First-principles data

stishovite (SiO2) [P42/mnm] (no spin) was studied in r2SCAN meta-GGA, where its volumetric mass density equals 4.27 g/cm³ and its atomization energy per atom equals 6.33 eV per atom. When SiO2 (stishovite, P42/mnm) is measured, the density is 4.2874 g/cm³ (298 K, X-ray diffraction) and the cohesive energy is 1809.7 kJ/mol (298 K, enthalpy of atomisation from thermochemical data).
Within r2SCAN meta-GGA, Li$_2$PtO$_2$ [Immm, orthorhombic] is found to have a volumetric mass density of 7.66 g/cm³, an energy above the convex hull of competing phases of 27 meV atom⁻¹ and an atomization energy per atom of 4.37 eV per atom.
BiRhSe [P2$_1$3, cubic] was studied in r2SCAN meta-GGA, where its volumetric mass density equals 10.19 g/cm³, its energy above the convex hull of competing phases equals -103 meV atom⁻¹ and its atomization energy per atom equals 3.89 eV per atom. When it is measured, the density is 10.47 g/cm³ (pyrite type, 298 K, ordered, X-ray density).
Within r²SCAN+rVV10, CsMnSb [P6$_3$/mmc, hexagonal] is found to have a volumetric mass density of 4.51 g/cm³, an energy above the convex hull of competing phases of 188 meV atom⁻¹ and an atomization energy per atom of 2.70 eV per atom.
Within r²SCAN+rVV10, Tl$_2$GeS$_3$ [P$\bar{1}$, triclinic] is found to have a volumetric mass density of 6.06 g/cm³, an energy above the convex hull of competing phases of -7 meV atom⁻¹ and an atomization energy per atom of 3.50 eV per atom. Measurements on it find a density of 5.95 g/cm³ (triclinic, calculated from measured cell, X-ray).
Sm$_{30}$O$_{44}$(O$_2$) [Cm, monoclinic] was studied in r2SCAN meta-GGA, where its volumetric mass density equals 7.68 g/cm³ and its energy above the convex hull of competing phases equals 25 meV atom⁻¹.
Within r²SCAN+U, AgWF8 [P21] is found to have a volumetric mass density of 4.46 g/cm³ and an energy above the convex hull of competing phases of 34 meV atom⁻¹.
Ga$_8$O$_{11}$ [P2$_1$/m, monoclinic] was studied in r2SCAN meta-GGA, where its volumetric mass density equals 5.86 g/cm³ and its atomization energy per atom equals 4.81 eV per atom.
Sr$_2$FeRuO$_6$ [R$\bar{3}$, rhombohedral] was studied in r²SCAN+U, where its volumetric mass density equals 5.89 g/cm³ and its energy above the convex hull of competing phases equals -60 meV atom⁻¹.
Within r²SCAN+U, CaNiO$_3$ [C2/m, monoclinic] is found to have a volumetric mass density of 4.44 g/cm³.
KMnCl$_3$ [Pm$\bar{3}$m, cubic] was studied in r²SCAN+U+rVV10, where its volumetric mass density equals 2.68 g/cm³ and its energy above the convex hull of competing phases equals 28 meV atom⁻¹. Experiment gives KMnCl3 (tetragonal perovskite) a density of 2.67 g/cm³ (flotation in toluene).
KSrCoH6 [F-43m, cubic] was studied in DFT (PBE), where its volumetric mass density equals 2.60 g/cm³ and its atomization energy per atom equals 2.52 eV per atom.